Within RPBE//rev-vdW-DF2, the surface dissociation step Hf(NH)Br3* + * → Hf(NH)Br2* + Br* on Hf/N-terminated HfN(100) is found to have an energy barrier for the surface reaction from the adsorbed initial state of 0.66 eV.
WCl5 adsorbed on bare InP(110) (coverage 0.68 per nm², intact) was studied in r2SCAN+rVV10, where its E_def,surf equals 1.13 eV, its E_def(adsorbate) equals 2.03 eV, its adsorbate-surface interaction energy E_int at the adsorbed geometry equals -5.28 eV, its nonlocal dispersion component of E_ads equals -0.57 eV, its ΔZPE_ads equals 0.01 eV and its largest harmonic wavenumber of the adsorbed species equals 393 cm-1.
Within ωB97M-V/SMD//B3LYP-D4, the cleavage of the Ti-O bond in Ti(OH)3-OSi(OH)3 (a model cluster for Ti silicate) by aqueous HF (pathway with the entering group first bound to the metal, at 1 M etchant with 3 more explicit waters) (remark: this method missed its lab check; includes the metal's uptake of water; the metal may hold too few waters; forms with a further bridge, which can be much lower, were left out) is found to have an electronic energy of the product complex relative to the isolated reactants of -92.4 kJ mol⁻¹.
An O atom (bonded to 1 In and 2 Ga; to 1 In and 3 Ga without the defect; 2.90 Å from the defect) at an O vacancy holding two H (charge 0; as two H on metals; the missing O was bonded to 1 In, 1 Ga and 1 Zn; nearest metals Ga at 1.7 Å, Zn at 2.1 Å, In at 2.3 Å, Ga at 3.3 Å and Ga at 3.7 Å) in amorphous In-Ga-Zn oxide (In:Ga:Zn = 1:4:1) was studied in LAK on r2SCAN geometries (remark: such values missed their lab check; a learned potential made the glass), where its ¹⁷O QCC (C_Q) equals 2.92 MHz.
Within HSE06-D3(BJ)//r2SCAN+rVV10, the reaction SiH3* + H* → SiH4(g) (recombinative desorption) at two neighbouring top atoms (Ga-SiH3 and Ga-H) on otherwise H-terminated GaN(0001) (θ(H) = 3/4, in-plane cell area 1.05 nm²) (remark: r2SCAN+rVV10 missed its lab check on barriers; a higher saddle may lie on the way; the saddle covers only a later part of the step; the saddle covers only part of the step; the surface rearranged as it relaxed) is found to have a reverse reaction barrier relative to the adsorbed product state of 0.20 eV.
An O atom (bonded to 3 Ga at 1.85 to 1.91 Å) in Ga2O3 in the amorphous phase (defect-free, melt-quenched sample 8) was studied in HSE06 on r2SCAN geometries (remark: such values missed their lab check; a learned potential made the glass), where its ¹⁷O QCC (C_Q) equals 4.94 MHz.
Within HISS, V_O near the a-HfO2/1L-WSe2 interface (site in the amorphous HfO2 film, 2.5 Å off interface 1, CN = 3 (Hf)) (remark: one site in one model; one charge is only metastable; the defect moves or rebonds away from this site; a lower structure may be missing; the same calculation in HSE06 missed its lab check) is found to have a +2/+1 transition energy above the valence-band top of single-layer WSe2 of 2.40 eV and a +2/0 transition energy above the valence-band top of single-layer WSe2 of 2.02 eV.
Within PBEsol, Pd_6 on clean distorted-cubic TaN(100) (remark: a soft, vacancy-free slab, unlike the real crystal; the same calculation in r2SCAN+rVV10 missed its lab check; reactions weren't searched for, so a lower one may exist) is found to have an energy of the surface-bond-breaking configuration relative to the lowest-energy intact configuration of -0.51 eV.
Within DD-r2SCAN, a nearest-neighbor V(Si)–O(C) pair in zincblende silicon carbide (most stable geometry for each charge state) (remark: the spin is unsure; not checked against measurements) is found to have a charge-state transition level (1+/0) referenced to the VBM of 1.34 eV, a shift per unit pressure of the (+1/0) defect level measured from the valence band edge, ET − EV of -9 meV/GPa and a d[EC − ε(+1/0)]/dP of 7 meV/GPa.
A nearest-neighbor Ti(Zr)–F(O) pair in m-zirconia (charge 0, spin 1/2, on the O site with 3 Zr at a mean 2.09 Å, about C1 symmetry, nucleus: O with 1 Ti at 2.03 Å and 2 Zr at 2.05 to 2.11 Å, 2.03 Å from the atom with the most spin) was studied in r2SCAN on HSE06 geometries, where its nuclear quadrupole coupling constant of ¹⁷O equals -1.15 MHz and its net unpaired spin inside the atomic Voronoi polyhedron equals 0.014 electrons.
Within r2SCAN on HSE06 geometries, a nearest-neighbor Y(Hf)–F(O) pair in ferroelectric orthorhombic hafnium oxide (charge -1, spin 1/2, on the O site with 3 Hf at a mean 2.10 Å, about C1 symmetry, nucleus: Hf with 7 O at 2.06 to 2.22 Å, 3.38 Å from the atom with the most spin) (remark: this charge is never the stable one; the electron may be partly the host's own) is found to have a net unpaired spin inside the atomic Voronoi polyhedron of 0.021 electrons.
A S(O) center in ordered Hf0.5Zr0.5O2 [Pc] (polar orthorhombic phase, Hf and Zr in alternate (001) planes, charge -1, spin 1/2, on the O site with 1 Hf and 2 Zr at a mean 2.11 Å, about C1 symmetry, nucleus: Zr with 7 O at 2.01 to 2.34 Å, 3.83 Å from the atom with the most spin) was studied in DD-PBE0 on HSE06 geometries (remark: hardly checked against measurements for such a metal; much of the isotropic part may be the PAW potential's error; the isotropic part is numerically unsure by about 3 MHz; the orbital term is left out, and may be large; the isotropic part lacks core polarization), where its isotropic component of the ⁹¹Zr hyperfine tensor equals 4.88 MHz.